First-principles data

[r2SCAN molecular dynamics] InGaAs2, recoiling As atom, CuAu-ordered zinc blende structure, bonded to 2 Ga and 2 In, 144-atom cell at 0 K, kicked along [-1 0.25 0.08], 41° from pointing at a bonded neighbour, on a line that passes 1.6 Å from the Ga atom 1.9 Å ahead, one trajectory after a recoil of 17.2 eV: closest Ga-In approach in the cell = 2.73 Å, closest In-In approach in the cell = 2.73 Å